Calculated properties

## Na4Mn2Sc3RhO10 in Cm
r²SCAN results
formation energy from the elements: -2.52 eV/atom

## Cu3HfO5 in Cm
r²SCAN results
formation energy from the elements: -1.59 eV/atom

## SnNi<sub>9</sub> in No. 123
GGA-PBEsol results
formation energy from the elements: -0.06 eV/atom

## AlMn<sub>2</sub>MoTi<sub>2</sub>C<sub>4</sub> in No. 187
r²SCAN results
formation energy from the elements: -0.50 eV/atom

## Al<sub>8</sub>Pd<sub>2</sub>NiCoFe<sub>4</sub> in No. 156
r2SCAN+rVV10 results
formation energy from the elements: -0.43 eV/atom

## Cr<sub>5</sub>CuS<sub>8</sub> in No. 119
r²SCAN results
formation energy from the elements: -0.95 eV/atom

## Mn<sub>7</sub>As<sub>3</sub> in No. 139
r2SCAN+rVV10 results
formation energy from the elements: -0.31 eV/atom

## Ti<sub>2</sub>Zr<sub>2</sub>Fe<sub>3</sub>Li<sub>2</sub>Na<sub>3</sub>O<sub>15</sub> in No. 150
r²SCAN results
formation energy from the elements: -2.57 eV/atom

## Mo(NH<sub>3</sub>)<sub>4</sub>O(OH)·2H<sub>2</sub>O in No. 8
r2SCAN+rVV10 results
formation energy from the elements: -0.67 eV/atom

## ZnCu<sub>2</sub>O<sub>2</sub> in No. 18
r²SCAN results
formation energy from the elements: -0.90 eV/atom

## ZrTiCrMn3 in P63mc
r²SCAN results
formation energy from the elements: -0.10 eV/atom

## Ga<sub>2</sub>PdO<sub>5</sub> in No. 15
r2SCAN+rVV10 results
formation energy from the elements: -1.51 eV/atom